According to DD-r²SCAN, the vacancy-N pair (v_O–N_O) in hafnon (HfO4Si) (energetically preferred configuration in each charge state) (remark: not checked against measurements) has a defect relaxation volume in charge state +2 at EF = E_VBM of 4.5 Å3 and a relaxation volume at charge +2, Fermi level at the bottom of the conduction band of 12.3 Å3.

According to HSE06, interstitial Rh (Rh_i) in m-HfO2 (charge +2, spin 1/2, about Ci symmetry, nucleus: Hf with 7 O at 2.02 to 2.29 Å, 4.72 Å from the atom with the most spin, mean of 2 alike) (remark: hardly checked against measurements for such a metal; the isotropic part lacks core polarization) has a ¹⁷⁷Hf principal hyperfine coupling constant (smallest in magnitude) of 5.54 MHz, a ¹⁷⁷Hf A-tensor eigenvalue of intermediate magnitude of 5.69 MHz and a largest-magnitude principal value of the ¹⁷⁷Hf hyperfine tensor of 9.30 MHz.

According to rev-vdW-DF2, a bilayer of HfSSe (S-Hf-Se from the bottom) on GaSe sliding from AbbA BaC to AbbA CbA stacking (stacking listed bottom to top, anions in uppercase, layers strained to a common in-plane lattice constant) (remark: not checked against measurements; sensitive to the choice of valence shells) has an interlayer binding energy (in AbbA CbA stacking) of 17.21 meV/Å², a sliding energy barrier out of the AbbA CbA stacking of 20.91 meV per unit cell, a sliding barrier per area (out of AbbA CbA stacking) of 1.738 meV/Å², an Eb for sliding from AbbA BaC stacking of 7.52 meV per unit cell and a peak interlayer shear stress (out of AbbA CbA stacking) of 358 MPa.

At the HSE06 level, Mo on In's site in InAlP2 (space group P-4m2) (with the pure elements as reservoirs) (remark: a hybrid suits this metal reservoir poorly; not checked against measurements) shows a formation energy (EF = Eg/2) of 2.13 eV, a thermodynamically stable charge state at EF = E_VBM + Eg/2 of 0.00 e, a formation energy E_f of the defect with charge +1 for a Fermi level at the top of the valence band of 1.05 eV, a formation energy E_f of the defect with charge 0 for a Fermi level at the top of the valence band of 2.13 eV and a formation energy E_f of the defect with charge -1 for a Fermi level at the top of the valence band of 4.03 eV.